DFT results

formula & space group & functional & result \\
\hline
EuInN & P4/nmm & r2SCAN & interband imaginary permittivity ε″ at 3 eV 5.5; interband imaginary permittivity ε″ at 5 eV 6.1 \\
Cu2 La1 Y1 & Amm2, No. 38 & r2SCAN & interband imaginary permittivity ε″ at 3 eV 7.6; interband imaginary permittivity ε″ at 5 eV 5.5 \\
SrNi2Sn2 & Fddd & r2SCAN & interband imaginary permittivity ε″ at 3 eV 8.6; interband imaginary permittivity ε″ at 5 eV 6.7 \\
Au1 La2 Pd1 & P2_1/m, No. 11 & r2SCAN & interband imaginary permittivity ε″ at 0.5 eV 48; interband imaginary permittivity ε″ at 0.75 eV 28; interband imaginary permittivity ε″ at 1 eV 24; interband imaginary permittivity ε″ at 1.25 eV 21; interband imaginary permittivity ε″ at 1.5 eV 17; interband imaginary permittivity ε″ at 2 eV 11 \\
Ga4 In3 Sn4 & Amm2, No. 38 & r2SCAN & interband imaginary permittivity ε″ at 0.5 eV 295; interband imaginary permittivity ε″ at 0.75 eV 161; interband imaginary permittivity ε″ at 1 eV 99; interband imaginary permittivity ε″ at 1.25 eV 64; interband imaginary permittivity ε″ at 1.5 eV 44; interband imaginary permittivity ε″ at 2 eV 21 \\
In1 Sc1 Y2 & P4/mmm, No. 123 & r2SCAN & interband imaginary permittivity ε″ at 3 eV 7.6; interband imaginary permittivity ε″ at 5 eV 6.8 \\
Nb4 Si5 V2 & Ibam, No. 72 & r2SCAN & interband imaginary permittivity ε″ at 3 eV 16; interband imaginary permittivity ε″ at 5 eV 10 \\
Al1 Mg4 Sr5 & P4/mmm, No. 123 & r2SCAN & interband imaginary permittivity ε″ at 0.5 eV 59; interband imaginary permittivity ε″ at 0.75 eV 21; interband imaginary permittivity ε″ at 1 eV 14; interband imaginary permittivity ε″ at 1.25 eV 13; interband imaginary permittivity ε″ at 1.5 eV 11; interband imaginary permittivity ε″ at 2 eV 13 \\